DFT (r2SCAN) predicts that ScGa3Al3N7 (Cm, no. 8) ([010] axis strained uniaxially by -3%) has a lattice parameter a of 10.55 Å, a lattice constant b of 3.082 Å, a c of 9.703 Å, a crystallographic density D_x of 4.586 g cm⁻³, an average nearest-neighbor distance ⟨d_NN⟩ of 1.908 Å and a shortest center-to-vertex distance in the Sc coordination polyhedron of 2.034 Å.

DFT (r2SCAN) predicts that RuCo2IrRh2Al6 (Pmm2, no. 25) (17% unlike-species pairs, Pmm2 ordering) has a lattice parameter a of 2.951 Å, a lattice constant b of 5.883 Å, a c of 8.749 Å, a crystallographic density D_x of 8.514 g cm⁻³ and an average nearest-neighbor distance ⟨d_NN⟩ of 2.520 Å.

DFT-PBEsol predicts that Sc2Ru3Co (R-3m) (+1% uniaxial strain along [0001]) has a lattice parameter a of 5.053 Å, a c of 12.37 Å, a crystallographic density D_x of 8.235 g cm⁻³, an average nearest-neighbor distance ⟨d_NN⟩ of 2.670 Å, a shortest center-to-vertex distance in the Sc coordination polyhedron of 2.959 Å and a longest center-to-vertex distance in the Sc coordination polyhedron of 3.098 Å.

DFT (r2SCAN) predicts that Y2Ag2MgGa2 (P-1, no. 2) (C2/m ordered phase) has a lattice parameter a of 4.553 Å, a lattice constant b of 5.621 Å, a c of 6.631 Å, a crystallographic density D_x of 6.247 g cm⁻³ and an average nearest-neighbor distance ⟨d_NN⟩ of 2.739 Å.

DFT (r2SCAN) gives NbV3O10 (P1) (at 3 GPa) a lattice parameter a of 5.362 Å, a lattice constant b of 5.359 Å, a c of 6.241 Å, a crystallographic density D_x of 3.939 g cm⁻³, an average nearest-neighbor distance ⟨d_NN⟩ of 1.722 Å and a shortest center-to-vertex distance in the V coordination polyhedron of 1.601 Å.

DFT (r2SCAN) predicts that yttrium oxyorthosilicate (Y2SiO5) (Pnma, no. 62) has a lattice parameter a of 8.825 Å, a lattice constant b of 6.797 Å, a c of 7.969 Å, a crystallographic density D_x of 3.973 g cm⁻³ and an average nearest-neighbor distance ⟨d_NN⟩ of 1.823 Å. As measured, Y2SiO5 (C2/c) has a density of 4.54 g/cm³.

DFT-PBEsol gives Co3Ge (Cmcm, no. 63) (in the ferromagnetic phase) a lattice parameter a of 6.333 Å, a lattice constant b of 7.455 Å, a c of 3.704 Å, a crystallographic density D_x of 9.474 g cm⁻³ and an average nearest-neighbor distance ⟨d_NN⟩ of 2.367 Å.

hybrid DFT (HSE06) gives LaAlP2O6 (R-3m) (at 15 GPa) a lattice parameter a of 4.947 Å, a c of 14.85 Å, a crystallographic density D_x of 5.127 g cm⁻³, an average nearest-neighbor distance ⟨d_NN⟩ of 1.718 Å, a shortest center-to-vertex distance in the Al coordination polyhedron of 1.862 Å and a longest center-to-vertex distance in the Al coordination polyhedron of 1.862 Å.

DFT (r2SCAN) predicts that V2CrRh5 (Amm2, no. 38) (50% unlike-species pairs, Amm2 ordering) has a lattice parameter a of 4.270 Å, a lattice constant b of 5.350 Å, a c of 9.263 Å, a crystallographic density D_x of 10.49 g cm⁻³ and an average nearest-neighbor distance ⟨d_NN⟩ of 2.604 Å.

r2SCAN+rVV10 predicts that W2CrTe4Se2 (P3m1, no. 156) (spin-restricted) has a lattice parameter a of 3.440 Å, a c of 21.21 Å, a crystallographic density D_x of 8.312 g cm⁻³ and an average nearest-neighbor distance ⟨d_NN⟩ of 2.635 Å.

DFT-PBEsol gives Pt10NiPd (Cm, no. 8) a lattice parameter a of 5.429 Å, a lattice constant b of 9.243 Å, a c of 7.190 Å, a crystallographic density D_x of 19.84 g cm⁻³ and an average nearest-neighbor distance ⟨d_NN⟩ of 2.686 Å.

hybrid DFT (HSE06) predicts that Al6BAs7 (R3m, no. 160) (+1.5% biaxial strain parallel to (0001)) has a lattice parameter a of 3.989 Å, a c of 67.32 Å, a crystallographic density D_x of 3.744 g cm⁻³, an average nearest-neighbor distance ⟨d_NN⟩ of 2.391 Å, a shortest center-to-vertex distance in the Al coordination polyhedron of 2.447 Å and a longest center-to-vertex distance in the Al coordination polyhedron of 2.464 Å.